Calculated properties

N_O-H complex near the amorphous Al2O3/bixbyite In2O3(001) interface, 7.2 Å past interface 1 into the bixbyite In2O3 / DFT-HSE06 (remark: one site in one model; the passivant doesn't stay bonded at the defect; includes a wider rearrangement of the stack; an unsure charge correction; its depth differs with its charge; this method missed its lab check) / ε(+5/0) relative to the valence band maximum of bixbyite In2O3: 1.36 eV